{"compound": "LaIrAl", "space_group": "#62", "system": "(010) surface plane, t_film = 6.4 Å", "method": "r²SCAN", "WF [eV]": 3.2}
{"compound": "LaCo4B4", "space_group": "#86", "system": "Lu dopant on a La site (LuLa), substitution level 1/4", "method": "r²SCAN", "density of electronic states g(E) within roughly 0.4 eV on either side of the Fermi level [states/eV per atom]": 0.489}
{"compound": "WVO4", "space_group": "#113", "method": "GGA-PBEsol", "C33 [GPa]": 426.8, "C44 [GPa]": 136.2, "VRH Poisson's ratio": 0.305, "longitudinal acoustic velocity (polycrystalline average) [km s⁻¹]": 7.448, "shear sound speed (polycrystalline) [km s⁻¹]": 3.943, "Debye temperature from elastic constants [K]": 603.5}
{"compound": "Mg2NiO3", "space_group": "#164", "system": "(11-20) surface plane, t_film = 7.5 Å", "method": "r²SCAN", "magnetic moment [μB per atom]": 0.3}
{"compound": "MoIr5", "space_group": "#12", "method": "N12", "density of electronic states g(E) within roughly 0.2 eV on either side of the Fermi level [states/eV per atom]": 0.756}
{"compound": "MnNi2Ga3", "space_group": "P4/mmm", "method": "GGA-PBEsol", "density of electronic states g(E) within roughly 0.2 eV on either side of the Fermi level [states/eV per atom]": 0.420, "spin polarization ratio near the Fermi energy [%]": -1.73, "isotropic shear modulus μ (Hill approximation) [GPa]": 63.87, "E_VRH [GPa]": 170.0, "C11 [GPa]": 253.5, "C12 [GPa]": 103.0}
{"compound": "Ba4Ni", "space_group": "#43", "method": "r2SCAN+rVV10", "density of electronic states g(E) within roughly 0.4 eV on either side of the Fermi level [states/eV per atom]": 0.935}
{"compound": "Ba2MgBi2", "space_group": "Cmc21", "system": "(100) surface, 7.5 Å film", "method": "MS-PBEl", "computed energy gap [eV]": 0.2}
{"compound": "Fr2CrSe2", "space_group": "#72", "system": "Bi dopant on a Cr site (BiCr), substitution level 1/6", "method": "mBEEF", "density of electronic states g(E) within roughly 0.4 eV on either side of the Fermi level [states/eV per atom]": 0.288, "net spin magnetic moment per cell [μ_B]": 21, "largest atomic spin magnetic moment [μ_B]": 4.009}
{"compound": "Ba2AgO6I", "space_group": "#148", "method": "HSE06", "computed largest energy gap near the Fermi level [eV]": 2.026, "computed energy separation between the highest filled and lowest empty states [eV]": 2.026}
{"compound": "β-LiSn", "space_group": "#141", "experiment": "a = 4.387, c = 25.511 Å (β)", "method": "r²SCAN", "a [angstrom]": 4.433, "unit cell dimension c [angstrom]": 25.72}
{"compound": "CaPS3", "space_group": "P21/c", "system": "Ge substituting for P, 1 in 8", "method": "r2SCAN+rVV10", "computed largest energy gap near the Fermi level [eV]": 2.756, "computed energy separation between the highest filled and lowest empty states [eV]": 0.424}